At the r²SCAN+rVV10 level, BaTiO3 (perovskite, 8 f.u.) with Sc-for-Ti substitution (×1) and interstitial H (×1) (minimum-energy configuration among those sampled, fully optimized, P1 symmetry, a ≤ b ≤ c in pseudocubic notation) (remark: this method missed its lab check; the cell is polar, so this may be a frozen ferroelectric's response) shows a frequency of the soft mode polarized along a of 134 1/cm, a soft-mode wavenumber along b of 158 1/cm, a c-axis soft-mode frequency of 169 1/cm, a Δε_soft/ε_ion along a of 0.28, a proportion of the ionic dielectric response along b arising from the soft phonon of 0.12 and a proportion of the ionic dielectric response along c arising from the soft phonon of 0.12.

According to PBEsol, rock-salt MgO with 2 Ti and 4 Li on Mg sites in a 16-formula-unit supercell (lowest-energy config. found, stress = 0, SG C2/m, pseudocubic a ≤ b ≤ c) (remark: the same calculation in r2SCAN+rVV10 missed its lab check) has a frequency of the soft mode polarized along a of 245 1/cm, a soft-mode wavenumber along b of 245 1/cm, a c-axis soft-mode frequency of 189 1/cm, a Δε_soft/ε_ion along a of 0.14, a proportion of the ionic dielectric response along b arising from the soft phonon of 0.14 and a proportion of the ionic dielectric response along c arising from the soft phonon of 0.21.

At the r²SCAN+rVV10 level, Be-doped rock-salt MgO (2 Be replacing Mg in 16 formula units) (single special quasi-random cell, (111) film coherent with VN, P1, pseudocubic axes a ≤ b ≤ c) (remark: this method missed its lab check; r2SCAN+rVV10 missed a lab check of how strain shifts anatase's soft mode) shows a frequency of the soft mode polarized along a of 486 1/cm and a proportion of the ionic dielectric response along b arising from the soft phonon of 0.10.

According to PBEsol, a (001) TiO2/HfO2 SL (anatase) (alternating layers 2 and 1 cation planes thick, no external stress, C2/c structure, ideal anatase setting with a ≤ b) (remark: the same calculation in r2SCAN+rVV10 missed its lab check) has a frequency of the soft mode polarized along a of 213 1/cm, a soft-mode wavenumber along b of 213 1/cm, a c-axis soft-mode frequency of 135 1/cm, a Δε_soft/ε_ion along a of 0.19, a proportion of the ionic dielectric response along b arising from the soft phonon of 0.19 and a proportion of the ionic dielectric response along c arising from the soft phonon of 0.12.

According to PBEsol, Ca5Zr4O13 in the Ruddlesden-Popper structure (Cmc21, zero stress, ideal RP cell axes, a ≤ b) (remark: the same calculation in r2SCAN+rVV10 missed its lab check) has a frequency of the soft mode polarized along a of 200 1/cm, a soft-mode wavenumber along b of 200 1/cm, a c-axis soft-mode frequency of 98 1/cm, a Δε_soft/ε_ion along a of 0.12, a proportion of the ionic dielectric response along b arising from the soft phonon of 0.12 and a proportion of the ionic dielectric response along c arising from the soft phonon of 0.31.

According to r²SCAN+rVV10, a (001) superlattice of anatase TiO2 and SnO2 (5 and 1 cation planes in turn, stress-free, space group I-4m2, the ideal anatase cell's axes a ≤ b) (remark: this method missed its lab check) has a frequency of the soft mode polarized along a of 114 1/cm, a soft-mode wavenumber along b of 114 1/cm, a c-axis soft-mode frequency of 363 1/cm, a Δε_soft/ε_ion along a of 0.11, a proportion of the ionic dielectric response along b arising from the soft phonon of 0.11 and a proportion of the ionic dielectric response along c arising from the soft phonon of 0.49.

At the PBEsol level, perovskite BaTiO3 with 2 Nd substituting for Ba and 1 Ba vacancy per 8 formula units (lowest-energy config. found, stress = 0, SG P4mm, pseudocubic a ≤ b ≤ c) (remark: the same calculation in r2SCAN+rVV10 missed its lab check; the cell is polar, so this may be a frozen ferroelectric's response) shows a frequency of the soft mode polarized along a of 61 1/cm, a soft-mode wavenumber along b of 61 1/cm, a c-axis soft-mode frequency of 85 1/cm, a Δε_soft/ε_ion along a of 0.54, a proportion of the ionic dielectric response along b arising from the soft phonon of 0.54 and a proportion of the ionic dielectric response along c arising from the soft phonon of 0.13.

According to LDA, anatase TiO2 with 4 Zn for Ti and 8 Ta for Ti in 12 formula units (lowest arrangement found, stress-free, space group P-1, the ideal anatase cell's axes a ≤ b) (remark: the same calculation in r2SCAN+rVV10 missed its lab check) has a frequency of the soft mode polarized along a of 235 1/cm, a soft-mode wavenumber along b of 176 1/cm, a c-axis soft-mode frequency of 163 1/cm, a Δε_soft/ε_ion along a of 0.12, a proportion of the ionic dielectric response along b arising from the soft phonon of 0.13 and a proportion of the ionic dielectric response along c arising from the soft phonon of 0.12.

According to r²SCAN+rVV10, rutile-phase TiO2 doped substitutionally with 1 In in place of Ti and interstitially with 1 Li per 16 formula units (lowest-energy arrangement identified, zero stress, space group P1, ideal rutile cell setting with a ≤ b) (remark: this method missed its lab check; the rutile cell can't hold a distortion that may lower it; undoped rutile TiO2 comes out much too soft) has a frequency of the soft mode polarized along a of 60 1/cm, a soft-mode wavenumber along b of 60 1/cm, a c-axis soft-mode frequency of 180 1/cm, a Δε_soft/ε_ion along a of 0.21, a proportion of the ionic dielectric response along b arising from the soft phonon of 0.25 and a proportion of the ionic dielectric response along c arising from the soft phonon of 0.21.

According to LDA, rutile TiO2 with 1 Mg for Ti and 2 Sb for Ti in 16 formula units (lowest arrangement found, stress-free, space group Fmm2, the ideal rutile cell's axes a ≤ b) (remark: the same calculation in r2SCAN+rVV10 missed its lab check; the rutile cell can't hold a distortion that may lower it; functionals disagree on whether it's polar; undoped rutile TiO2 comes out much too soft) has a frequency of the soft mode polarized along a of 37 1/cm, a soft-mode wavenumber along b of 37 1/cm, a c-axis soft-mode frequency of 49 1/cm, a Δε_soft/ε_ion along a of 0.43, a proportion of the ionic dielectric response along b arising from the soft phonon of 0.43 and a proportion of the ionic dielectric response along c arising from the soft phonon of 0.72.

At the r²SCAN+rVV10 level, perovskite SrHfO3 with 1 Zn_Hf and 2 Nb_Hf substitutions in 8 formula units (lowest-energy config. found, stress = 0, SG P-1, pseudocubic a ≤ b ≤ c) (remark: this method missed its lab check) shows a frequency of the soft mode polarized along a of 207 1/cm, a soft-mode wavenumber along b of 168 1/cm, a c-axis soft-mode frequency of 170 1/cm, a Δε_soft/ε_ion along a of 0.10, a proportion of the ionic dielectric response along b arising from the soft phonon of 0.22 and a proportion of the ionic dielectric response along c arising from the soft phonon of 0.12.

According to LDA, Ruddlesden-Popper Sr4Ti3O10 with Sr-site Ca substitution (x = 2/2 per formula unit) (lowest arrangement found, stress-free, space group Pc, the ideal Ruddlesden-Popper cell's axes a ≤ b) (remark: the same calculation in r2SCAN+rVV10 missed its lab check; the Ruddlesden-Popper cell can't hold tilts that may lower it; the cell is polar, so this may be a frozen ferroelectric's response) has a frequency of the soft mode polarized along a of 136 1/cm, a soft-mode wavenumber along b of 136 1/cm, a c-axis soft-mode frequency of 263 1/cm, a Δε_soft/ε_ion along a of 0.12, a proportion of the ionic dielectric response along b arising from the soft phonon of 0.12 and a proportion of the ionic dielectric response along c arising from the soft phonon of 0.14.